With a dielectric-dependent hybrid + spin-orbit coupling, we obtain for the KTaxSb1−xO3 (x = 0.25)/AgTaxNb1−xO3 (x = 0.25) interface, coherently strained to (001)-oriented NdGaO3 a hole barrier from the first layer into the second of -1.596 eV, a calculated first layer's gap of 3.837 eV and a calculated second layer's gap of 2.254 eV.
Calculations on P-6m2 MoC(10-11) on Pnma CuSbS2(001) with r²SCAN+rVV10 (remark: this method failed a lab check: work of separation) yield a work of separation of 2.08 J/m².
With r²SCAN+rVV10, we obtain for P4/nmm BaHBr(001) on P-6m2 GaSe(0001) a work of separation of 0.20 J/m², a shortest distance across of 3.62 Å and an interface dipole of 0.36 eV.
With r²SCAN+rVV10 with HSE06 band edges, we obtain for Pnma Sb2Se3(100) on Im-3 IrP3(110) a valence offset (film less substrate) of -1.01 eV and a conduction offset (film less substrate) of -0.37 eV.
Calculations on a film of Ti2InN(0001) (P6_3/mmc) on SiGe(110) (F-43m) with r²SCAN+rVV10 yield a shortest distance across of 2.45 Å and an interface dipole of 0.10 eV.
Calculations on a film of Rh2P(110) (Fm-3m) on Ca2GeO4(010) (Pnma) with r²SCAN+rVV10 (remark: this method failed a lab check: work of separation) yield a work of separation of 1.01 J/m².
With r²SCAN+rVV10, we obtain for a film of Ti2GaN(0001) (P6_3/mmc) on Li2S(111) (Fm-3m) (remark: this method failed a lab check: work of separation) a work of separation of 1.02 J/m².
With r²SCAN+rVV10, we obtain for a film of Cs2PtC2(10-10) (P-3m1) on La2Si2O7(011) (P2_1/c) a work of separation of 1.09 J/m², a shortest distance across of 2.79 Å and an interface dipole of -0.75 eV.
Calculations on Fd-3m La2Zr2O7(110) on I-42d AgInTe2(110) with r²SCAN+rVV10 with HSE06 band edges yield a valence offset (film less substrate) of -2.51 eV and a conduction offset (film less substrate) of 2.24 eV.
Calculations on the CaHfO3/PbHfxSn1−xO3 (x = 0.25) interface, coherently strained to (001)-oriented PbHf0.25Sn0.75O3 with a dielectric-dependent hybrid + spin-orbit coupling yield a hole barrier from the first layer into the second of -0.946 eV, a calculated first layer's gap of 6.550 eV and a calculated second layer's gap of 3.796 eV.
Calculations on a film of ScAs(100) (Fm-3m) on ZrW2(100) (Fd-3m) with r²SCAN+rVV10 yield a work of separation of 3.11 J/m², a shortest distance across of 2.65 Å and a contact potential of 0.18 eV.
With DFT (r2SCAN), we obtain for the amorphous ZrO2–PdSi3 interface (remark: a learned potential made the glass) a work function of the parted electrode of 4.700 eV and a unrelaxed work of separation of 1.831 J/m².
With r²SCAN+rVV10, we obtain for a film of LiGa(111) (Fd-3m) on In(101) (I4/mmm) a work of separation of 1.13 J/m², a shortest distance across of 2.76 Å and a contact potential of -0.82 eV.
With r²SCAN+rVV10 with HSE06 band edges, we obtain for P63/mmc Cr2AlC(0001) on P-3m1 La2O2Se(01-11) (remark: this method failed a lab check: a barrier's change between two metals on one substrate) an electron barrier of 0.67 eV and a hole barrier of 2.59 eV.
With r²SCAN+rVV10, we obtain for a film of Pt(111) (Fm-3m) on Bi3Se4(0001) (R-3m) a work of separation of 1.87 J/m², a shortest distance across of 2.45 Å and a contact potential of 1.09 eV.
Calculations on amorphous Tm0.7Sc0.3O0.91N0.39/GaN with dielectric-dependent PBE0 (remark: a learned potential made the glass; 4f levels left out) yield a calculated insulator gap of 3.812 eV.
Calculations on the Ag(111)/1L TiS3 junction with r²SCAN+rVV10 with HSE06 band edges (remark: this method failed a lab check: a barrier's change between two contacts, against spectra) yield an electron barrier of 0.175 eV and a hole barrier of 0.94 eV.
With r²SCAN+rVV10, we obtain for Cmce Bi2TeO6(010) on I41/a SrZnF4(001) a work of separation of 1.72 J/m², a shortest distance across of 2.03 Å and an interface dipole of -0.11 eV.
With r²SCAN+rVV10, we obtain for monolayer GaSe stacked on monolayer PtO2 a binding energy of 14.97 meV/Å², a spacing of 3.056 Å and an interface dipole of -0.158 eV.
With r²SCAN+rVV10, we obtain for Pnma SrGd2O4(101) on P21/c GeS2(001) a work of separation of 0.45 J/m², a shortest distance across of 1.85 Å and an interface dipole of -0.78 eV.
Calculations on the amorphous Al2O3–Pt3Mo interface with DFT (r2SCAN) (remark: a learned potential made the glass; this method failed a lab check: effective work function on HfO₂) yield an effective work function of 4.969 eV.
With HSE06 + spin-orbit coupling, we obtain for the Hg0.4375Zn0.5625S0.5Se0.5/ZnxCd1−xSe (x = 0.8125) interface, coherently strained to (001)-oriented Zn0.8125Cd0.1875Se an electron barrier from the first layer into the second of 0.746 eV, a hole barrier from the first layer into the second of -0.002 eV, a calculated first layer's gap of 1.326 eV and a calculated second layer's gap of 2.071 eV.
With r²SCAN+rVV10 with HSE06 band edges, we obtain for Pa-3 PdSb2(100) on Fm-3m BaS(100) (remark: this method failed a lab check: a barrier's change between two metals on one substrate) an electron barrier of 0.77 eV and a hole barrier of 2.30 eV.
Calculations on FePt(001) (P4/mmm) on top of As2Te3(201) (C2/m) with r²SCAN+rVV10 with HSE06 band edges (remark: this method failed a lab check: a barrier's change between two metals on one substrate) yield an electron barrier of 0.28 eV and a hole barrier of 0.39 eV.